According to HSE06, Pu4As3P [Pm-3m, No. 221] (remark: doubtful: it includes the strain energy of another functional's geometry) has a ΔH_mix relative to PuAs (Fm-3m) and PuP (Fm-3m) of -42.18 meV per atom.